First-principles data

* sillimanite (Al2SiO5) (space group #62), +2% uniaxial strain along [001], other dimensions held: DFT (PBEsol) (remark: doubtful) energy relative to the unstrained cell 3.297 meV/atom
* Pb2HfNbO6 (space group #123): DFT (PBE) density of states within about 0.2 eV of the Fermi level 0.384 states/eV per atom
* Li2NbBiO6 (space group #146), +2% uniaxial strain along [0001]: DFT-LDA lattice constant a 5.285 Å, lattice constant c 14.25 Å, density 5.953 g/cm³, mean distance to the nearest neighbour 2.001 Å, shortest distance from Li to its first shell of neighbours 2.086 Å, longest distance from Li to its first shell of neighbours 2.298 Å
* Hf2Ti2CN (space group #6): DFT (PBE) lattice constant a 5.192 Å, lattice constant b 3.208 Å, lattice constant c 5.197 Å, density 9.182 g/cm³, mean distance to the nearest neighbour 2.162 Å, β of the conventional cell 90.02 °